DFT results

crystal; system; method; remark; result
gas-phase formation of Re(CH3)F5 and Al(CH3)2F from ReF6 and Al(CH3)3 via ligand exchange; -; CCSD(T)//ωB97X-D3(BJ); "not checked against measurements; strong spin-orbit coupling is left out"; ΔH_rxn at 298 K -123.6 kJ mol⁻¹
gas-phase reaction W(NEt2)6 → W(NHEt)(NEt2)5 + C2H4; -; r2SCAN-D4//PBE0-D3(BJ); not checked against measurements; enthalpy of reaction at 298 K 44.4 kJ mol⁻¹
gas-phase reaction MoOF4 + SiH3OH → MoO(OSiH3)F3 + HF; "second reactant: a molecular model of a lone silanol, in its smallest model; surface modeled: silica"; PBE0-D3(BJ)//ωB97X-D3(BJ); not checked against measurements; ΔH_rxn at 298 K -4.3 kJ mol⁻¹
the gas-phase protolysis WOF4 + HI → WOF3I + HF; -; CCSD(T)//ωB97X-D3(BJ); the same calculation in ωB97M-V missed its lab check on transition metals' reaction enthalpies; ΔH_rxn at 298 K 33.8 kJ mol⁻¹
gas-phase reaction Al(CH3CH(CH2)CH3)2Cl → AlH(CH3CH(CH2)CH3)Cl + CH3C(CH2)CH3; -; RPBE//PBE0-D3(BJ); the same calculation in ωB97M-V missed its lab check; enthalpy of reaction at 298 K 71.8 kJ mol⁻¹
gas-phase reaction Ru(C2H5)Cp(CO)2 → Ru(C2H5)(CO)2 + Cp; -; ωB97M-V//PBE0-D3(BJ); "not checked against measurements; unsure, as CCSD(T) disagrees"; enthalpy of reaction at 298 K 369.3 kJ mol⁻¹
gas-phase reaction SiH2I2 + NH3 → SiHI2(NH2) + H2; -; CCSD(T)//PBE0-D3(BJ); -; enthalpy of reaction at 298 K -51.6 kJ mol⁻¹
the gas-phase reaction ZnF2 + H2O → ZnF(OH) + HF; -; CCSD(T)//PBE0-D3(BJ); not checked against measurements; enthalpy of reaction at 298 K 19.6 kJ mol⁻¹
gas-phase reaction CH2CCO → CH2C + CO; -; optB88-vdW//PBE0-D3(BJ); not checked against measurements; enthalpy of reaction at 298 K 224.4 kJ mol⁻¹
gas-phase reaction IrHF2 → IrF + HF; -; CCSD(T)//PBE0-D3(BJ); "not checked against measurements; spin-orbit coupling is treated only roughly; the program warned about an electronic state"; enthalpy of reaction at 298 K 238.7 kJ mol⁻¹
gas-phase reaction Ge(NEtMe)4 → GeH(NEtMe)3 + MeN=CHMe; -; ωB97M-V//PBE0-D3(BJ); not checked against measurements; "enthalpy of reaction at 298 K 105.5 kJ mol⁻¹; ΔG (298 K, 1 bar) 42 kJ mol⁻¹; ΔG (500 K, 1 bar) -2 kJ mol⁻¹; ΔG (700 K, 1 bar) -46 kJ mol⁻¹"
bimolecular gas-phase addition step NH3 + RuO4 → RuO3(NH2)(OH); -; PBE0-D3(BJ)//ωB97X-D3(BJ); "not checked against measurements; a species has a lower, rearranged form"; ΔH_rxn at 298 K 92.9 kJ mol⁻¹